Calculated properties

r²SCAN run on low-density amorphous InGaZnO4 (5.53 g/cm³), Ga atom (bonded to 5 O; 2.69 Å from the defect) at interstitial H (charge +1; as a hydroxyl; nearest metals Zn at 2.5 Å, In at 2.6 Å, Zn at 2.6 Å, Ga at 2.7 Å and Zn at 2.9 Å) (remark: not checked against measurements; a learned potential made the glass; the structure isn't a minimum in HSE06; includes a lasting rearrangement of the glass; without the cell's charged background, about 0.2 eV higher per unit of positive charge; with the core hole its sign may differ) finished: ΔE_B(Ga 1s, initial state) with respect to the pristine-film Ga average = 0.06 eV, initial-state Ga 1s core-level binding energy shift relative to the same atom in the defect-free structure = 0.13 eV
r²SCAN run on indium gallium oxide (amorphous, 1 In per 5 Ga), Ga atom (bonded to 4 O; 4.00 Å from the defect) at interstitial H (charge -1; as H on metal; nearest metals Ga at 1.7 Å, In at 2.3 Å, Ga at 2.5 Å, In at 2.8 Å and In at 3.1 Å) (remark: not checked against measurements; a learned potential made the glass; usually not the lowest form at this charge; without the cell's charged background, about 0.2 eV higher per unit of positive charge; with the core hole its sign may differ) finished: ΔE_B(Ga 1s, initial state) with respect to the pristine-film Ga average = 0.26 eV, initial-state Ga 1s core-level binding energy shift relative to the same atom in the defect-free structure = -0.24 eV